Simulation summary

Sn3Si3Bi [P-3m1]; r2SCAN meta-GGA; ρ_calc 5.58 g/cm^3; ΔE vs. competing phases 200 meV/atom; energy of cohesion 3.52 eV per atom; DOS at E_F 0.25 per eV per atom
Ba3ZrMo2O9 [C2]; r2SCAN+U; magnetic moment per atom 0.00 μB per atom
CaSeO4 [P3121]; r2SCAN meta-GGA; calculated VBM–CBM gap 4.56 eV
hexagonal CrTmGe [P-62m]; r2SCAN meta-GGA; ρ_calc 8.33 g/cm^3; ΔE vs. competing phases 3 meV/atom; DOS at E_F 0.20 per eV per atom
rhombohedral NiSi9 [R-3m]; r2SCAN meta-GGA; ρ_calc 2.85 g/cm^3; ΔE vs. competing phases 14 meV/atom; energy of cohesion 4.76 eV per atom; DOS at E_F 0.07 per eV per atom
orthorhombic Zn3BaO4 [Pmn2_1]; PET-MAD, harmonic, on a structure that the potential relaxed and DFT didn't; frequency of the softest zone-centre optic mode with a machine-learning interatomic potential (negative when imaginary) 68 cm⁻¹; ML-potential frequency of the top Gamma-point phonon excluding the LO shift 589 cm⁻¹; lowest phonon frequency at cell-doubling wavevectors from a machine-learning potential (negative if imaginary) 26 cm⁻¹; MLIP minimum phonon frequency ω_min (negative if imaginary, otherwise 0) 0 cm⁻¹; highest phonon frequency from a machine-learned interatomic potential 592 cm⁻¹; MLIP-predicted mean phonon wavenumber 284 cm⁻¹
cubic Al8Ga6IrMgSc16 [Fm-3m]; DFT (PBEsol); formation enthalpy -0.54 eV per atom
MoCuAsS [R3m]; r2SCAN+rVV10; bulk modulus B_0 133 GPa
orthorhombic MgSiCO5 [Pmmn]; r2SCAN+rVV10; ρ_calc 2.28 g/cm^3; ΔE vs. competing phases 202 meV/atom; energy of cohesion 5.93 eV per atom
orthorhombic Sn5Cr3Y2 [Amm2]; r2SCAN meta-GGA; formation enthalpy -0.32 eV per atom
monoclinic ZrSi6 [C2/m]; r2SCAN meta-GGA; ρ_calc 3.15 g/cm^3; ΔE vs. competing phases 216 meV/atom; energy of cohesion 4.88 eV per atom; DOS at E_F 0.21 per eV per atom
Mn2O(PO4) [P21/c]; r2SCAN+U; ρ_calc 3.97 g/cm^3; ΔE vs. competing phases 15 meV/atom; DOS at E_F 0.08 per eV per atom
orthorhombic ZnNiTiO9P2 [Pnma]; r2SCAN+U (remark: the magnetic order is undecided); maximum atomic magnetic moment μ_max 1.71 μB; μ_0M 0.14 T; E(lowest non-FM order) − E(FM) 0.0 meV per magnetic atom
Te2SO3 [P-6m2]; r2SCAN+rVV10; mean atomic volume 25.5 Å³/atom
orthorhombic MoRuAu2O6 [Cmmm]; r2SCAN meta-GGA; mean atomic volume 12.0 Å³/atom
BiGaO3 [R3c]; r2SCAN, harmonic; softest optical mode frequency at the Γ point (r2SCAN, negative for an unstable mode) 81 cm⁻¹; frequency of the top phonon branch at Γ at the r2SCAN level, ignoring LO-TO splitting 690 cm⁻¹; lowest cell-doubling phonon frequency (r2SCAN, negative if imaginary) 53 cm⁻¹; frequency of the most unstable phonon mode from r2SCAN (negative, or 0 if all modes are stable) 0 cm⁻¹; maximum phonon energy ħω_max (r²SCAN) 690 cm⁻¹; r²SCAN mean phonon frequency 306 cm⁻¹